Calculated properties

C$_8$H$_7$BrO$_2$ (space group P-1), biaxially strained by +1% in the (001) plane by HSE06+D3(BJ) => electron band mass 6.27 m_0
HgV$_2$O$_6$ (mercury(II) metavanadate) (space group Amm2) by DFT (r2SCAN) => electron band mass 1.11 m_0
Si$_2$CN$_4$ (space group Aea2), -0.5% uniaxial strain parallel to [010] by GFN1-xTB (tight binding) => electron band mass 1.62 m_0
cubic Ba2BiTaO6 (space group Fm-3m) by DFT (r2SCAN) => electron band mass 0.78 m_0
KNaZn$_3$O$_4$ (space group Cm) by DFT (PBEsol) => electron band mass 0.25 m_0
Ga$_4$Se$_3$S (space group Cm), shear strain of +0.75% between the [010] and [100] directions by SCAN (remark: doubtful) => electron band mass 0.39 m_0
C6H8N2O2 (space group P21/c), +2.4% biaxial strain in the (001) plane, other dimensions held by optB88-vdW (remark: doubtful: the cell may not be fully relaxed) => electron band mass 2.82 m_0
Ag$_3$HfH$_7$ (space group Fmm2) by DFT (r2SCAN) => electron band mass 0.43 m_0